Calculated properties

| crystal | symmetry | system | functional | remark | result | experimental value |
|---|---|---|---|---|---|---|
| intermetallic Ag$_{4}$InBi | F$\bar{4}$3m, #216 | - | PBEsol | - | elastic constant C12 78.34 GPa | - |
| lead cadmium telluride Pb$_{3}$CdTe$_{4}$ | R$\bar{3}$m, #166 | - | HSE12 | - | calculated smallest direct gap 1.381 eV | - |
| Ti$_{3}$Sc$_{3}$P$_{2}$As$_{3}$Sb | Cm, #8 | - | HSE06 | - | volume 18.6 Å³ per atom | - |
| gadolinium zinc germanide GdZn$_{2}$Ge$_{2}$ | I4/mmm, #139 | - | PBEsol | - | density of states within about 0.2 eV of the Fermi level 0.383 states/eV per atom; spin polarisation near the Fermi level -20.04 %; largest spin moment on one atom 6.742 μB | - |
| intermetallic Pd$_{5}$Zn$_{4}$Al | P4/mmm, #123 | - | PBEsol | without LO-TO splitting | top optical phonon 296 cm⁻¹ | - |
| molybdic oxide | P6/mmm, #191 | - | r²SCAN+rVV10 | - | energy of formation -1.71 eV per atom | MoO3 (molybdite, Pnma): formation enthalpy = -745.2 kJ/mol (298 K) |
| intermetallic Cd$_{6}$LaSc | P4/mmm, #123 | - | PET-OMAD-S (machine-learned potential) | - | lowest optical phonon at the zone centre (negative if imaginary) 16.75 cm⁻¹ | - |
| yttrium scandium selenide YScSe | P4/nmm, #129 | +1.6% biaxial strain in the (001) plane | r²SCAN | - | volume 22.4 Å³ per atom | - |